First-principles data

According to optPBE-vdW, B2 RhIn has an electronic density of states near the Fermi level (within about 0.4 eV) of 0.511 states/eV per atom.
At the HSE06 level, ScZr<sub>8</sub> (No. 139) shows an electronic density of states near the Fermi level (within about 0.2 eV) of 1.206 states/eV per atom.
At the r2SCAN+rVV10 level, Ni2Cu (C2/c) shows an electronic density of states near the Fermi level (within about 0.2 eV) of 1.332 states/eV per atom, a spin polarisation in the vicinity of the Fermi level of -76.34 % and a largest atomic spin magnetic moment of 0.636 μB.
At the HSE12 level, CaInAs(110) (No. 129) (11.7 Å thick) shows a calculated E<sub>gap</sub> of 0.0 eV.
At the r2SCAN level, Nb<sub>2</sub>W<sub>5</sub>(0001) (No. 166) (19.3 Å thick) shows a WF of 4.3 eV.
According to r2SCAN, a nanosheet of MnGeSe<sub>4</sub> (No. 10) (2-layer stack) has a net magnetic moment μ of 0.5 Bohr magnetons per atom.
At the PBEsol level, a neutral missing rhodium atom (VRh) in Mg<sub>3</sub>RhAg (No. 63) (supercell size: 30 atoms, reference: pure elements) shows a formation energy of 1.2 eV.
According to r2SCAN+D3(BJ), BiSb<sub>5</sub>Se<sub>9</sub> (No. 8) has a Bi<sub>2</sub>Se<sub>3</sub>–Sb<sub>2</sub>Se<sub>3</sub> mixing energy (R-3m endmembers as reference) of -0.089 meV atom⁻¹.
According to r2SCAN, K<sub>2</sub>PtH<sub>4</sub> (No. 136) has a calculated E<sub>gap</sub> of 3.6 eV.
At the PET-MAD-S 1.6+D3(BJ) (machine-learned potential) level, Sb<sub>4</sub>STe<sub>5</sub> (No. 12) (remark: without LO-TO splitting) shows a highest Γ-point phonon frequency of 185 1/cm.
According to r2SCAN0, a neutral missing calcium atom (VCa) in Ca<sub>2</sub>CdI<sub>6</sub> (No. 12) (27-atom simulation cell) has a calculated width of the largest electronic gap close to E<sub>F</sub> of 2.216 eV, a calculated energy separation between the highest filled and lowest empty states of 2.023 eV, a net magnetic moment of the simulation cell (spin only) of 2 μB and a largest atomic spin magnetic moment of 0.388 μB.
According to HSEsol, V<sub>2</sub>Pt<sub>3</sub>(110) (No. 139) (5.7 Å thick) has a calculated E<sub>gap</sub> of 0.0 eV.
According to PBEsol, a gold dopant on a nickel site (AuNi) in Ni<sub>4</sub>AgIn (No. 216) (1 out of 16) (remark: not the ground state; doubtful) has an electronic density of states near the Fermi level (within about 0.4 eV) of 1.032 states/eV per atom.
According to HSE06, a neutral palladium interstitial (Pd<sub>i</sub>) in BaPdSn<sub>3</sub> (No. 107) (25-atom simulation cell) has an electronic density of states near the Fermi level (within about 0.4 eV) of 0.282 states/eV per atom.
According to LDA, a tin dopant on an aluminum site (SnAl) in normal spinel nickel(II) aluminate (1 out of 16) (remark: doubtful: it includes the strain energy of another functional's geometry) has an energy of substitution of 5.2 eV.
At the vdW-DF-cx level, a neutral calcium-on-scandium antisite (CaSc) in CaScPt<sub>2</sub>Al (No. 119) (45-atom simulation cell) shows an electronic density of states near the Fermi level (within about 0.4 eV) of 0.551 states/eV per atom.
According to HISS, a germanium dopant on a manganese site (GeMn) (next to 3 F and 3 S) in LiMn<sub>3</sub>S<sub>4</sub>F<sub>2</sub> (No. 164) (1 out of 9) has a net magnetic moment of the simulation cell (spin only) of 31 μB and a largest atomic spin magnetic moment of 4.365 μB.
At the r2SCAN level, a neutral missing nitrogen atom (VN) (next to 1 Mo, 4 Ti and 1 Zr) in Zr<sub>2</sub>Ti<sub>4</sub>MoN<sub>7</sub> (No. 2) (42-atom simulation cell) (remark: doubtful: the cells may differ in a second way, such as a distortion that only some of them made, so their differences needn't come from the stated change) shows an electronic density of states near the Fermi level (within about 0.4 eV) of 0.393 states/eV per atom.
At the GW (G0W0@PBEsol) level, Ba<sub>2</sub>MgF<sub>6</sub>(10-10) (No. 164) (9.9 Å thick) (remark: doubtful) shows a calculated lowest direct band-gap energy E<sub>dir</sub> of 8.374 eV.
At the HSE06 level, a neutral Al vacancy in Ag7Al (P4/mmm) (32-atom cell, Ag-rich) (remark: doubtful: it includes the strain energy of another functional's geometry) shows a formation energy of 0.6 eV.
According to PBEsol, ZrTiTe<sub>3</sub> (No. 11) has a K<sub>0</sub> of 53 GPa.
According to r2SCAN+SOC, Cd substituting for Al (next to 5 Al, 4 Ni, 4 Ru and 1 Ti) in TiRu2NiAl2 (P4mm) (1 in 8) has an electronic density of states near the Fermi level (within about 0.4 eV) of 0.420 states/eV per atom.
At the SCAN+rVV10 level, Hf<sub>2</sub>Zr<sub>4</sub>AgAu (No. 123) shows a calculated E<sub>gap</sub> of 0.0 eV.
According to PBEsol, a neutral tin interstitial (Sn<sub>i</sub>) in La<sub>12</sub>AlSn<sub>3</sub> (No. 123) (32-atom simulation cell) has an electronic density of states near the Fermi level (within about 0.4 eV) of 1.094 states/eV per atom.
At the PET-OMat-S (machine-learned potential) level, a neutral missing barium atom (VBa) (next to 5 Br and 1 Ge) in Ba<sub>4</sub>GeBr<sub>4</sub> (No. 12) (supercell size: 27 atoms, reference: pure elements) shows a formation energy of 2.2 eV.
At the r2SCAN level, Au<sub>2</sub>Ag<sub>3</sub>Zn<sub>6</sub>(100) (No. 12) (12.5 Å thick) shows an electronic density of states near the Fermi level (within about 0.2 eV) of 0.276 states/eV per atom.
According to BEEF-vdW, a tin dopant on an iron site (SnFe) (next to 8 Fe) in Fe<sub>11</sub>Si<sub>5</sub> (No. 221) (4.55% Sn doping) has an electronic density of states near the Fermi level (within about 0.4 eV) of 0.742 states/eV per atom, a spin polarisation in the vicinity of the Fermi level of 29.89 %, a net magnetic moment of the simulation cell (spin only) of 20.82 μB and a largest atomic spin magnetic moment of 2.673 μB.
At the PBEsol level, the (110) surface of YScAgCu (P4mm) (11.9 Å film) shows a surface energy σ of 1.2 J m⁻².
According to HSE06, a tin dopant on a silver site (SnAg) in L12 Pt<sub>3</sub>Ag (No. 221) (1 out of 8) has an energy of substitution of -1.9 eV.
At the PBEsol level, a selenium dopant on a tellurium site (SeTe) (5-fold site) in a sheet of InSbTe<sub>2</sub> (1 out of 16) shows a unit-cell edge length a of 4.412 Å, a cell length b of 4.414 Å, a thickness between the outermost atoms of 9.282 Å, an average distance from the impurity site to the 5 nearest atoms of 2.950 Å and a relative variation of the area per atom of -0.480 %.
According to PBEsol, the (100) surface of Ca2Ni2GaC (Immm) (8.0 Å film) has a WF of 3.6 eV.
According to PET-OMat-S (machine-learned potential), TiCuGeSi(100) (No. 129) (10.8 Å thick) has a surface energy σ of 1.7 J m⁻².